Computed values

HSE06-D3(BJ)//r2SCAN+rVV10 gives the reaction O-H* + Ta(NMe2)5 → O-Ta(NMe2)4* + HNMe2 (Ta(NMe2)5 = pentakis(dimethylamido)tantalum) on amorphous Al₂O₃ surface with an OH density of 7.2 nm⁻² (lateral cell area: 1.11 nm²) (remark: not checked against measurements; one patch of a glass that a learned potential made; other bonds change too; the slab has a lower form) a reaction energy (from the separated reactants to the adsorbed products) of -2.40 eV, a reaction energy (from the separated reactants to the separated products) of -1.57 eV and a desorption energy of the gaseous product of 0.83 eV.

PBEsol on HSE06 geometries predicts that the O interstitial in wurtzite GaN (charge -1, spin 1/2, about Cs symmetry, nucleus: Ga with 4 N at 1.83 to 1.97 Å, 1.83 Å from the atom with the most spin) (remark: this charge is never the stable one) has a net spin on the atom (in its Voronoi cell) of 0.000 electrons.

r2SCAN+rVV10//rev-vdW-DF2 gives the reaction Ta((CH3)3CN)(NH)* → Ta((CH3)3CN)N* + H* on N-terminated ε-TaN(10-11) (remark: the same calculation in rev-vdW-DF2 missed its lab check) an activation barrier from the adsorbed reactant of 0.99 eV.

r2SCAN+rVV10 predicts that (1-ethyl-1,4-cyclohexadiene)(ethylbenzene)ruthenium adsorbed on a full inhibitor layer of (dimethylamino)trimethylsilane (bound by SiMe3(NMe2) + H* → SiC3H9* + C2H7N; 0.7 per nm²) on amorphous SiO₂ with a methylated surface, used as a model of SiOCH, having 2.8 Si-CH₃ and 1.4 OH per square nanometer (lateral cell area: 1.45 nm²) (remark: crowded by its periodic images; one patch of a glass that a learned potential made; the slab may have a lower form) has a shortest distance from the molecule's H to the surface's O of 2.59 Å, a height of the precursor's Ru above the undisturbed layer's top heavy atom of 0.7 Å and a net Bader charge of the adsorbed molecule of 0.01 e.

RPBE//rev-vdW-DF2 predicts that O₃ on Ir(111) with 9.7 preadsorbed O atoms per nm² (simulation cell of 1.03 nm² in the surface plane) (remark: the same calculation in rev-vdW-DF2 missed its lab check on clean surfaces; the layer rearranges into a higher form than its reference, and a lower one may exist; it may split as it lands; an adsorbed state may be short-lived; the search may have missed a lower arrangement of the layer) has a change in adsorption energy from the clean surface (positive if weaker) of 1.17 eV.

harmonic transition-state theory on r2SCAN+rVV10//rev-vdW-DF2 gives the Br-transfer step from adsorbed Al(CH₃)Br₂ to the Mo(111) surface, Al(CH₃)Br₂* → Al(CH₃)Br* + Br* (remark: the same calculation in rev-vdW-DF2 missed its lab check on barriers) a log10 of the forward rate constant in s⁻¹ (200 °C) of 9.8, a log10 of the forward rate constant in s⁻¹ (300 °C) of 10.2, a log10 of the forward rate constant in s⁻¹ (400 °C) of 10.5, a log10 of the backward rate constant in s⁻¹ (300 °C, per site at unit coverages) of 6.6 and a log10 of the reaction probability per collision from the gas (300 °C) of 0.0.

B2GP-PLYP-D3(BJ)//ωB97X-D3(BJ) predicts that gaseous Ru(NH2)3⁺ (singlet, cation of: triamidoruthenium) (remark: a ground state's spin is unsure) has an electronic energy of the triplet relative to the singlet of 0.19 eV.

CCSD(T)//ωB97X-D3(BJ) gives the gas-phase DEA reaction MnF₃ + e⁻ → MnF₂ + F⁻ (remark: not checked against measurements) a thermochemical threshold energy at 0 K of -0.29 eV.

r2SCAN+rVV10 gives acetic acid adsorbed on hydroxylated hexagonal La2O3(0001), with 10.0 OH per nm² (coverage 0.83 per nm², reacted: split into C2H3O2 (on La) and H (on O), 1 O-H bond opened) (remark: not checked against measurements; one of several forms of this termination; the surface is metastable, as it has a lower form; other products may be lower) a reactive adsorption energy from the gas (negative if exothermic) of -1.98 eV.

optB88-vdW//rev-vdW-DF2 gives Co(PF3)4 adsorbed on Co/Si-terminated CoSi(100) (remark: the same calculation in rev-vdW-DF2 missed its lab check; some starts fell apart, so it may be short-lived) a formation energy (against Co(s), HF(g), PH3(g) and H2(g)) of -9.07 eV.

PBEsol (partly with r2SCAN force constants) + T-matrix and Boltzmann transport predicts that the Zn interstitial in C (Fd3̄m) (defect charge -1, spin moment 1 μ_B, 1×10²⁰ defects per cm³, phonon-electron scattering not included) (remark: the same calculation in r2SCAN missed its lab check on dopants that give free carriers; leaves out scattering by the defect's spin or reorientation; from a small supercell, whose images affect the defect strongly) has a mean phonon-defect scattering rate (4 THz) of 3.0 ns⁻¹, a mean phonon-defect scattering rate (6 THz) of 97 ns⁻¹, a mean phonon-defect scattering rate (8 THz) of 510 ns⁻¹, a mean phonon-defect scattering rate (12 THz) of 93 ns⁻¹, a mean phonon-defect scattering rate (16 THz) of 180 ns⁻¹ and a mean phonon-defect scattering rate (24 THz) of 160 ns⁻¹.

rev-vdW-DF2 gives the H-transfer step from adsorbed CH₂OH to the Ru(101̄5) surface, CH₂OH* → HCHO* + H* (remark: this method missed its lab check) an activation barrier from the adsorbed reactant of 0.58 eV.

scalar-relativistic LDA predicts that an isolated pair of neutral Si and V atoms (lowest electronic state found, head-on collision, by centre-of-mass energy) (remark: not checked against measurements) has a distance of closest approach (at 1000 eV) of 0.4389 Å and a distance of closest approach (at 3000 eV) of 0.2874 Å.

HSE06-D3(BJ)//r2SCAN+rVV10 gives the reaction Al* + 3 F* + 3 SiCl4(g) → Al vacancy + AlCl3(g) + 3 SiFCl3(g) at a top Al atom (originally bonded to 4 F and 2 O) on glassy AlOF (surface: rebuilt, cell area: 1.39 nm²) (remark: r2SCAN+rVV10 missed its lab check on which materials etch; one site of one small amorphous model) an overall reaction energy per atom removed of 4.44 eV.

r2SCAN+rVV10 gives H-terminated Si(111) (one H per top Si atom) with 0.9 H per nm² replaced by I (lateral cell area of 1.15 nm²) a mean Bader charge (added I bonded to 1 Si) of -0.55 e and a mean I-Si bond length (added I bonded to 1 Si) of 2.484 Å.

RPBE//rev-vdW-DF2 gives surface-bound cyclo[CH₂CH₂CH₂CHCH] on Si-terminated TiSi₂(111) in the C54 structure (remark: the same calculation in rev-vdW-DF2 missed its lab check) an adsorption energy (negative if bound) of 0.27 eV and a formation energy (against CH4(g) and H2(g)) of 5.64 eV.